Computed values

Hf3 O8 Sn1 [P-1], (11-2)-oriented surface, against: GaAs / HSE06, as a correction to r2SCAN / HSE06 ionization potential: 7.87 eV / HSE06 electron affinity: 2.88 eV
Ag1 Cd1 Cu1 Ge1 Se4 [I-4] / r2SCAN+rVV10 / volume per atom: 24 Å³ per atom
Au3 Sr7 [P6_3mc] / r2SCAN+rVV10 / bulk modulus K: 24 GPa
Be1 S2 Zn1 [R3m], sulfur-site arsenic (AsS) / r2SCAN, against HSE06's band edges / defect acceptor level above the valence band edge: 1.16 eV / deepest defect level measured from the nearest band edge: 1.16 eV
As2 Be1 Ge1 [I-42d] / r2SCAN with spin-orbit coupling / valley splitting at the valence band maximum (r2SCAN): 0.000 meV
ordered Cd0.5Zn0.5Se0.5S0.5 [R3m], (11-20)-oriented surface / r2SCAN+rVV10 / electron affinity (semilocal DFT): 4.41 eV / VBM depth below vacuum (semi-local functional): 6.09 eV
La3 Ni4 O2 P4 [I4/mmm], beryllium interstitial (Be_{i}) / r2SCAN meta-GGA (remark: with the framework broken) / binding energy (BE) of one additional Be atom: -1.49 eV
Pt1 Zr2 [I4/mcm] / r2SCAN meta-GGA / volume per atom: 20 Å³ per atom
rock-salt barium telluride / HSE06 hybrid DFT / computed smallest valence-to-conduction band separation at the same k-point: 2.76 eV / computed E_gap with SO coupling: 2.05 eV
Ti2TcIr [Fm-3m] / r2SCAN+rVV10 / bulk modulus K: 246 GPa
Au1 Ga2 Tm1 [Cmcm], (010)-oriented surface / r2SCAN meta-GGA / surface energy: 0.9 J/m²
L21 ScPd2In, (110)-oriented surface / r2SCAN meta-GGA / electron work function: 4.1 eV
X2-Sc2SiO5 [C2/c], interstitial Zn / r2SCAN, against HSE06's band edges / defect donor level below the conduction band edge: 1.84 eV / defect acceptor level above the valence band edge: 5.49 eV / deepest defect level measured from the nearest band edge: 1.84 eV
Rh1 Te31 Zr32 [Cm], non-spin-polarized / r2SCAN meta-GGA / E_form: -1.0 eV/atom
Al3 La1 O7 Sr1 [Cmm2], (110)-oriented surface / r2SCAN meta-GGA / surface energy: 2.0 J/m²
B1 N4 Zr5 [I4/m], neutral nitrogen monovacancy (VN) / r2SCAN with the RPA's correction / energy to create a vacancy of the most electronegative constituent (RPA-corrected): 3.48 eV
Al2 Fe3 Th1 [P6/mmm] / r2SCAN meta-GGA / maximum magnetic moment on an individual atom: 2.60 Bohr magnetons / magnetic polarization J: 0.00 T / absolute DOS spin polarization at EF: 0.00 % / energy gain of the FM state over the most stable alternative spin configuration: -75 meV per magnetic atom
Si1 W1 Zr1 [Pnma] / DFT (PBEsol) / volume per atom: 17 Å³ per atom
F5 Hf1 Tl1 [P2_1/c] / r2SCAN meta-GGA / crystal density: 7.68 g cm⁻³ / formation energy with respect to competing phases: -19 meV atom⁻¹ / cohesive energy Ec: 5.36 eV/atom
calcium silicon nitride [I-42d], non-spin-polarized / r2SCAN meta-GGA / crystal density: 3.33 g cm⁻³ / cohesive energy Ec: 5.51 eV/atom
CaFe2O4-type strontium scandate, (001)-oriented surface / r2SCAN meta-GGA / surface energy: 1.2 J/m²
Pb4 Sn1 Te5 [R-3m], (10-17)-oriented surface / the study of adsorption in HSE06 (starting from r2SCAN+rVV10's structures) / HSE06 ΔE_ads(O): 1.76 eV / HSE06 ΔE_ads(S): 0.54 eV / HSE06 adsorption energy difference ΔE_O* − ΔE_S*: 1.22 eV
Ni5 Sc1 [P6/mmm], (20-21)-oriented surface / r2SCAN meta-GGA / surface energy: 2.2 J/m²
Al1 Co1 Mn2 [F-43m], (110)-oriented surface, slab: large / RPBE / S adsorption energy (RPBE): -2.30 eV